Calculated properties

[r2SCAN + spin-orbit coupling] AgPF6 (space group Fm-3m), holes (remark: The holes are so heavy that they may hop rather than move in bands, which the calculation assumes): Seebeck coefficient at 600 K (doping 1e+18 per cm³) = 871 μV/K, Seebeck coefficient at 600 K (doping 1e+19 per cm³) = 673 μV/K, Seebeck coefficient at 600 K (doping 1e+20 per cm³) = 474 μV/K, Seebeck coefficient at 600 K (doping 1e+21 per cm³) = 274 μV/K
[r²SCAN] orthorhombic Sc3CuO (space group Cmcm): resistivity at 300 K (a) = 70 μΩ cm, resistivity at 300 K (b) = 270 μΩ cm, resistivity at 300 K (c) = 96 μΩ cm
[HSE06 + spin-orbit coupling] monoclinic sodium orthoborate (Na3BO3) (space group P21/c), conduction-band electrons: Seebeck coefficient at 300 K (doping 1e+18 per cm³) = -408 μV/K, Seebeck coefficient at 300 K (doping 1e+19 per cm³) = -217 μV/K, Seebeck coefficient at 300 K (doping 1e+20 per cm³) = -70 μV/K
[r2SCAN+rVV10] Sr4OI6 (space group P63mc): vibrational free energy (50 K) = 18 meV/atom, vibrational free energy (100 K) = 10 meV/atom, vibrational free energy (200 K) = -21 meV/atom, vibrational free energy (298 K) = -64 meV/atom, vibrational free energy (600 K) = -239 meV/atom, vibrational free energy (1000 K) = -532 meV/atom
[HSE06 + spin-orbit coupling] rhombohedral CuGePS (space group R3m), free holes: Seebeck coefficient at 900 K (doping 1e+18 per cm³) = -75 μV/K, Seebeck coefficient at 900 K (doping 1e+19 per cm³) = 358 μV/K, Seebeck coefficient at 900 K (doping 1e+20 per cm³) = 259 μV/K, Seebeck coefficient at 900 K (doping 1e+21 per cm³) = 102 μV/K
[r²SCAN] triclinic Li2CuW2O8 (space group P-1), 300 K: lattice thermal conductivity (a) = 5.3 W/(m K), lattice thermal conductivity (b) = 5.3 W/(m K), lattice thermal conductivity (c) = 4.5 W/(m K)
[r2SCAN+U] ZnScCrO4 (space group Imma) (remark: without LO-TO splitting): highest zone-center phonon = 666 cm⁻¹
[r2SCAN+rVV10] rhombohedral Zn3Al2Te6 (space group R3): spontaneous polarisation = 50.4 μC/cm², switching barrier upper bound = 155 meV/atom, polar well depth upper bound = 155 meV/atom, ideal switching field upper bound = 44.4 MV/cm, non-polar reference's energy above the crystal = 155 meV/atom
[r²SCAN] monoclinic Mg3MnS4 (space group P2/c): highest phonon frequency = 391 cm-1, highest longitudinal phonon frequency at gamma = 380 cm-1, mean phonon frequency = 213 cm-1, Debye temperature of the mean phonon frequency = 409 K, widest phonon gap = 0 cm-1, zero point energy = 39.7 meV/atom
[r2SCAN+rVV10] orthorhombic chromium sulfide bromide (CrSBr) (space group Pmmn): mean phonon frequency (Cr) = 236 cm-1, mean phonon frequency (S) = 281 cm-1, mean phonon frequency (Br) = 120 cm-1
[r2SCAN+U and HSE06] monoclinic Ca2TaMoO6 (space group C2/m): static dielectric constant = 24
[r²SCAN] tetragonal YC2 (space group I4/mmm): percent change of axes for 1 percent of volume (a) = 0.40, percent change of axes for 1 percent of volume (c) = 0.20